Simulation summary

## monoclinic TlCr3Se5 [C2/m, no. 12]
HSE results
calculated band gap: 1.16 eV

## triclinic Cu2V3Sb(PO4)6 [P1, no. 1]
r2SCAN+U results
mean Bader charge (Cu): 1.15 e
mean Bader charge (V): 2.14 e
mean Bader charge (Sb): 3.32 e
mean Bader charge (P): 3.90 e
mean Bader charge (O): -1.48 e